crystal & system & method & remark & segregation energy relative to a substitutional site in bulk Ru (negative = favorable segregation) [eV] \\
\hline
Al at the (11-22)[1-100] symmetric tilt grain boundary of hcp Ru & Ru substitutional site, 2.3 Å off the boundary plane, 1 solute/0.95 nm² & r2SCAN & this method missed its lab check & -0.13 \\